Calculated properties

According to r2SCAN+rVV10, Eu<sub>2</sub>SBr<sub>2</sub> (R-3m) has a μ_0M_s of 1.07 T.

At the r2SCAN level, Hf<sub>3</sub>Sn (P6<sub>3</sub>/mmc) shows a reflectivity (450 nm) of 49 %, a reflectivity (550 nm) of 50 %, a reflectivity (633 nm) of 55 % and a reflectivity (650 nm) of 55 %.

According to r2SCAN, YMg<sub>2</sub>Ag<sub>3</sub> (P4/mmm) has a mean atomic volume of 20.0 Å3/atom.

According to r2SCAN, Cs2SnSbH (P21/m) has a non-SOC r2SCAN band gap of 0.77 eV.

At the r2SCAN level, AgAl (Pmmn) shows a worst-axis ρ<sub>0λ</sub> of 16.8 ×10⁻¹⁶ Ω m².

At the r2SCAN level, Ta3Ru4Zn (Pmmm) shows an unscreened intraband plasma energy of 3.44 eV, a lowest bare plasma energy over all polarisations of 2.30 eV, an energy of the lowest-lying plasmon of 16.96 eV, a total solar absorptance of an opaque surface of 45 %, a visible transmittance T<sub>vis</sub> at a film thickness of 10 nm of 16 % and a hyperbolic window width of 0.00 eV.

According to r2SCAN, PtAg<sub>2</sub>Zn<sub>5</sub> (I4/mmm) has a 5d orbital population per Pt atom (occupied states) of 9.4, a DOS-weighted average of E − E<sub>F</sub> over occupied Pt 5d states of -3.73 eV, a 4d orbital population per Ag atom (occupied states) of 9.9, a DOS-weighted average of E − E<sub>F</sub> over occupied Ag 4d states of -5.45 eV, a 3d orbital population per Zn atom (occupied states) of 10 and a DOS-weighted average of E − E<sub>F</sub> over occupied Zn 3d states of -7.86 eV.

According to r2SCAN, LaZn<sub>2</sub>InAl (I-4m2) has an ω<sub>p</sub> of 4.45 eV, an rms band velocity at the Fermi level of 7.39 ×10⁵ m/s, a ρ<sub>0</sub> × λ of 20.0 ×10⁻¹⁶ Ω m², a lowest free-carrier plasma energy of 3.21 eV, a maximum Drude plasma frequency of 4.95 eV and a ρ × λ (best axis) of 17.2 ×10⁻¹⁶ Ω m².